Computed values

Compound; Symmetry; Method; Calculated energy band gap [eV]
Ca2La3YO8; Amm2; HSE06 hybrid DFT; 3.98